DFT results

hexagonal lanthanum scandium oxide [P-6m2, #187] by GGA-PBEsol → hole mass (harmonic mean over directions) 1.490 m_e
tetragonal ordered CdS0.5Se0.5 [P-4m2, #115] by GGA-PBEsol → hole mass (harmonic mean over directions) 0.187 m_e, shear modulus (Hill average) 16.24 GPa, Young's modulus (Hill average) 44.45 GPa, elastic constant C11 84.10 GPa, elastic constant C12 35.51 GPa